First-principles data

As3PS6 (P1) by derived from perturbation theory for the dielectric response (r2SCAN) => difference between the in-plane principal refractive indices 0.287
RbSbTe2 (R-3m, No. 166), start: r²SCAN by G₀W₀@r2SCAN => lowest direct QP gap from one-shot GW starting from r2SCAN 1.72 eV, ΔEg (direct minus fundamental, G0W0 from r²SCAN) 0.41 eV
UGeV2O10 (C2/c, No. 15) by HSE06 => calculated energy gap 3.5 eV
RbAuS (Cmcm) by vdW-DF-cx => net spin moment 0.0 μB/atom
AgNaS (P4/nmm, No. 129) by r2SCAN => ΔEf -0.7 eV atom⁻¹
Pb2NbTi3C2 (P3m1, No. 156) by isotropic Eliashberg theory in PBEsol => superconducting critical temperature Tc from the isotropic Eliashberg equations 2.6 K
Mg4ZnO5 (I4/mmm) by r2SCAN => electron band mass 0.39 m₀
Zn3Al4Zr3N10 (R3m) by r2SCAN => ρ 5.16 g/cm^3, energy above the convex hull of competing phases 35 meV/atom, E_coh 5.48 eV atom⁻¹
CdAu2Se4 (P-4) by HSE06 => calculated Eg^dir 1.74 eV
Tl2TaNbSe4 (P-6m2) by PBEsol => intrinsic resistivity at 300 K 150 μΩ cm
HgNa2SiS4 (I-4, No. 82) by G0W0 with the Bethe-Salpeter equation (from r2SCAN) (remark: estimated for the indirect exciton, with the direct one at 3.66 eV) => calculated optical energy gap from BSE on top of G0W0 3.41 eV
Ruddlesden–Popper Ti2Sr3O7 (I4/mmm, No. 139), gap: G0W0 by the Bethe-Salpeter equation (on r2SCAN's bands) => lowest singlet exciton binding energy from the Bethe–Salpeter equation 0.330 eV, splitting between the lowest singlet and the lowest bright exciton 3 meV, splitting between the lowest singlet and the first non-dark singlet 3 meV, total oscillator strength density of the lowest-lying bright exciton 0.34 per nm³, f_osc (first bright exciton, optimal polarization) 0.5 per nm³, E(S1) − E(T1) 11.0 meV